K2NaSb (P63mc) was studied in rev-vdW-DF2 (remark: doubtful: it includes the strain energy of another functional's geometry), where its energy of mixing from Na3Sb and K3Sb in the P63/mmc structure equals 34.66 meV/atom.